Calculated properties

1. rhombohedral B6Ta2V (space group R-3m): revTPSS (remark: doubtful: it includes the strain energy of another functional's geometry) formation energy referenced to the P6/mmm phases of TaB2 and VB2 15.13 meV per atom